Co1 Cs2 Ni1 Pd1 S4 (C2/m, No. 12) / DFT (r2SCAN) / net magnetization 0.11 μ_B/atom
Cd1 Mn1 Se2 (R-3m, No. 166) / hybrid DFT (HSE06) / net magnetization 0.82 μ_B/atom